With transition-state theory on HSE06-D3(BJ)//r2SCAN+rVV10, we obtain for the reaction SiHCl3(g) → SiHCl2* + Cl* (dissociative adsorption) at two neighbouring atoms of a step's edge (bare Si and bare Si) on otherwise H-covered Si(001)-2×1 with unrebonded SB steps (4.73 nm² cell) (remark: r2SCAN+rVV10 missed its lab check on barriers; a higher saddle may lie on the way; a spin crossing wasn't calculated) a lg(r/s⁻¹) per free surface site, gas → TS, 1 Torr, 400 °C of 0.6, a lg(r/s⁻¹) per free surface site, gas → TS, 1 Torr, 600 °C of 0.7, a lg(r/s⁻¹) per free surface site, gas → TS, 1 Torr, 800 °C of 0.9, a lg(r/s⁻¹) per free surface site, gas → TS, 1 Torr, 1000 °C of 1.0, a base-10 logarithm of the rate constant (s⁻¹) at 400 °C, with the adsorbed state as the initial state of 7.6 and a base-10 logarithm of the rate constant (s⁻¹) at 600 °C, with the adsorbed state as the initial state of 8.6.
Calculations on the reaction O-HfCl3* + MeNH2 → O-HfCl2(NHMe)* + HCl (co-reactant's ligand exchange; following O-H* + HfCl4 → O-HfCl3* + HCl; the grafted Hf is bonded to one O and one OH of the surface) on silanol-terminated SiO2(101) in the α-cristobalite structure, α_OH = 4.9 OH/nm² (single silanols only) (slab model with a 1.63 nm² lateral cell) with transition-state theory on RPBE//r2SCAN+rVV10 (remark: r2SCAN+rVV10 missed its lab check on barriers; a lower path may exist; the products lie above the transition state; the saddle may be that of another motion) yield a lg(r/s⁻¹) per free surface site, gas → TS, 1 Torr, 300 °C of -4.7, a lg(r/s⁻¹) per free surface site, gas → TS, 1 Torr, 400 °C of -3.5, a base-10 logarithm of the rate constant (s⁻¹) at 100 °C, with the adsorbed state as the initial state of -5.0, a base-10 logarithm of the rate constant (s⁻¹) at 200 °C, with the adsorbed state as the initial state of -0.8, a base-10 logarithm of the rate constant (s⁻¹) at 300 °C, with the adsorbed state as the initial state of 1.9 and a base-10 logarithm of the rate constant (s⁻¹) at 400 °C, with the adsorbed state as the initial state of 3.9.